TlAg2CaF8 (P2/m) by r2SCAN meta-GGA → DOS at the Fermi level (SOC included) 0.31 per eV per atom
CaYRh4 (F-43m) by r2SCAN meta-GGA → ε″ (interband, 3 eV) 12, ε″ (interband, 5 eV) 6.3
Ti4GaSb (P4/mcc) by r2SCAN meta-GGA → magnitude of the Ga quadrupole coupling constant 27.5 MHz, frequency of the uppermost Ga NQR line 13.7 MHz, main component V_zz of the EFG tensor at Sb 25.9 ×10²¹ V/m², asymmetry parameter η of the Sb EFG tensor 0.00, magnitude of the Sb quadrupole coupling constant 340 MHz, frequency of the uppermost Sb NQR line 102 MHz
K2ZnSiO4 (Pca21) by r²SCAN shifted to the HSE06 gap → n(0) 1.63, ε_inf 2.64, index of refraction at 589 nm 1.64, Δn (long-wavelength limit) 0.004, birefringence at a wavelength of 589 nm 0.004, Abbe's number 60; vs experiment: K2ZnSiO4 (isometric): refractive index 1.622 (at 589 nm)
CsTlSnCl4 (I4mm) by HSE06 hybrid DFT → calculated direct band gap 2.22 eV, calculated energy gap including spin-orbit interaction 2.02 eV, calculated direct gap E_g,dir with spin-orbit coupling included 2.02 eV
Tl2IrBr2F4 (C2/m), 193Ir Mössbauer resonance by r²SCAN+rVV10 → Ir Mössbauer shift δ (w.r.t. Ir metal) -1.28 mm/s
CaAlAsO (P63mc) by r2SCAN meta-GGA → r2SCAN-calculated gap in the absence of spin-orbit effects 2.54 eV
Y3ScGa12 (P4/mmm) by r2SCAN meta-GGA → n(Ga 4p) per atom summed over filled states 1.9, DOS-weighted average of E − E_F over occupied Ga 4p states -3.39 eV
Ba3Ag2Zn (Pnma) by r2SCAN meta-GGA → ⟨q_Bader⟩(Ba) 1.05 e, ⟨q_Bader⟩(Ag) -1.27 e, ⟨q_Bader⟩(Zn) -0.62 e
Cs4Sc3PaSe8 (R-3m) by r²SCAN+rVV10 → volume 29.8 Å3/atom
CuMoTeO6 (P21212) by r²SCAN+U+rVV10 → μ_Cu 0.74 μB
A-type La2O3 by r²SCAN shifted to the HSE06 gap → n(0) 2.04, ε_inf 4.15, index of refraction at 589 nm 2.08, Δn (long-wavelength limit) 0.024, birefringence at a wavelength of 589 nm 0.025, Abbe's number 38; vs experiment: refractive index 2.03 (at 589 nm), electronic permittivity 4 (from refractive index squared)